Simulation summary

Within r2SCAN+D3(BJ), Br incorporated on the Te sublattice (site 1 of 3) in MoVSeTe<sub>3</sub> (P3m1) (1 in 12) is found to have a substitution energy E<sub>sub</sub> of 0.01 eV.